First-principles data

Ag6 Au1 Pd1 (#187), neutral Ag vacancy (site 2 of 2), 24-atom supercell, referenced to the pure elements by r2SCAN+SOC (remark: doubtful: it includes the strain energy of another functional's geometry) => energy of formation 1.02 eV
Au3 In3 Sn2(110) surface (#25), t<sub>film</sub> = 7.1 Å by HSE (remark: doubtful: it includes the strain energy of another functional's geometry) => surface energy γ 0.43 J/m^2
Ag1 Cu2 (#8), Zn substituting for Cu (site 3 of 6), 1-in-24 replacement by GGA-PBEsol => density of states N(E) averaged over approximately E<sub>F</sub> ± 0.4 eV 0.295 states/eV per atom
Al2 N2 Ta1 Ti3 (#156), O substituting for N (next to 3 Ta and 3 Ti), 1-in-8 replacement by r²SCAN => a 2.969 Å, cell parameter along the c axis 13.85 Å, doped-site bond distance d<sub>avg</sub>, averaged over the 6 nearest neighbours 2.172 Å, relative variation of the volume per atom -0.210 %
Ag6 Sb1 Sn1 (#123) by GGA-PBEsol => calculated VBM–CBM gap 0.00 eV
Co1 Fe1 N2 (#115) by DFT-LDA => V/N 9.0 Å³/atom
Co1 Zr4(010) surface (#72), t<sub>film</sub> = 12.6 Å by PET-OMat-S (machine-learned potential) => surface energy γ 1.33 J/m^2
CuCNS (P63mc), Se substituting for C, 1 in 8 by HSE => a 3.902 Å, cell parameter along the c axis 11.01 Å, mean distance between the dopant and the closest atom 1.644 Å, relative variation of the volume per atom 1.345 %
BSe, C substituting for B in a sheet, 1 in 32 by r2SCAN+D3(BJ)-ATM (remark: doubtful: it includes the strain energy of another functional's geometry) => substitutional energy 3.51 eV
Ca3 O8 V2 (#12), Pb substituting for Ca (site 2 of 2), 1-in-12 replacement by DFT-LDA (remark: doubtful: it includes the strain energy of another functional's geometry) => substitutional energy 4.71 eV
HfVGe (P4/nmm), (100) surface, 14.6 Å film by r²SCAN => work function φ 4.16 eV
Cr1 W3(110) surface (#225), t<sub>film</sub> = 4.4 Å by GGA-PBEsol => work function φ 4.68 eV
Ta4Nb3C7 (R-3m) by HSE12s => density of states N(E) averaged over approximately E<sub>F</sub> ± 0.4 eV 0.271 states/eV per atom
YCuSi (Pmmm), neutral Cu vacancy, 24-atom cell, from the pure elements by PET-OMAD-S (machine-learned potential) => energy of formation 1.23 eV
TiV2Se6, neutral V vacancy in a sheet, 27-atom cell, from the pure elements by WC (remark: doubtful: it includes the strain energy of another functional's geometry) => energy of formation 3.82 eV
C2 Co1 Ni11 Zn4 (#69) by optPBE-vdW (remark: doubtful: it includes the strain energy of another functional's geometry) => excess enthalpy over a mechanical mixture of P4/mmm Ni<sub>6</sub>Zn<sub>2</sub>C and P4/mmm Co<sub>6</sub>Zn<sub>2</sub>C 16.95 meV per atom
Cu1 Ni2 Ti1(100) surface (#59), t<sub>film</sub> = 6.3 Å by r²SCAN => surface energy γ 2.06 J/m^2
F6 K1 U1 (#148) by r²SCAN => largest on-site spin moment 0.874 Bohr magnetons
N1 O1 Zr3(0001) surface (#148), t<sub>film</sub> = 5.2 Å by MACE-MPA-0 (machine-learned potential) => surface energy γ 1.43 J/m^2
Ag2 Au1 Cu3 Zn8 (#6) by GGA-PBEsol (remark: doubtful: the cells may differ in a second way, such as a distortion that only some of them made, so their differences needn't come from the stated change) => excess enthalpy over a mechanical mixture of R-3m Au<sub>2</sub>AgZn<sub>4</sub> and R-3m Cu<sub>2</sub>AgZn<sub>4</sub> 13.05 meV per atom
InAu2Sb (Pmmn), (100) surface, 4.3 Å film by r²SCAN => work function φ 4.42 eV
Au3 Pt1(11-20) surface (#187), t<sub>film</sub> = 5.6 Å by PET-MAD-S 1.6 (machine-learned potential) => surface energy γ 1.26 J/m^2
Hf1 Pd1 Zn4 (#191), Cd substituting for Zn, 1-in-24 replacement by r²SCAN => a 4.301 Å, cell parameter along the c axis 5.750 Å, doped-site bond distance d<sub>avg</sub>, averaged over the 11 nearest neighbours 2.851 Å, relative variation of the volume per atom 1.263 %
Cu3 P2 Y1 (#164) by GGA-PBEsol => formation energy from the elements -0.63 eV/atom
Al2 As1 Ga2 P1 Sb2 (#25) by GGA-PBEsol => formation energy from the elements -0.22 eV/atom
La1 P2 Pd1 Rh1, (100)-oriented film, thickness t ≈ 8 Å (ordered-cell indices), Y substitution at the outermost La sites by LDA+U => density of states N(E) averaged over approximately E<sub>F</sub> ± 0.2 eV 0.621 states/eV per atom
Sn2GeSi (Ama2), (100) surface, 8.5 Å film, hydrogen-capped by HISS => calculated VBM–CBM gap 1.68 eV
Cu2 Se3 Te1 (#9) by GGA-PBEsol (remark: without LO-TO splitting) => highest optical phonon frequency at Γ 211 cm⁻¹
Ge3 Si7 Sn4 (#1), neutral Ge vacancy (next to 3 Si and 1 Sn), 28-atom supercell by r²SCAN => calculated occupied-unoccupied gap 0.000 eV
La1 Mg5 Y2 (#139) by PET-OMAD-S (machine-learned potential) => formation energy from the elements -0.08 eV/atom
Sr3Bi2S4Te2 (R-3m), neutral S vacancy (next to 6 Sr), 33-atom cell, from the pure elements by rev-vdW-DF2 (remark: doubtful: it includes the strain energy of another functional's geometry) => energy of formation 5.04 eV
K1 Na2 O3 P1 S1 (#8), Sb substituting for S, 1-in-4 replacement by HSE => substitutional energy 3.71 eV